First-principles data

Formula & Symmetry & Case & Theory & Cleavage energy [J/m2] \\
\hline
HfZr₂NbS₈ & C2/m & isolated sheet, 1 layer thick & r²SCAN+D3(BJ) & 0.4 \\
TaMo₂S₃Se₃ & Cm & isolated sheet, 2-layer & r²SCAN+D3(BJ) & 0.5 \\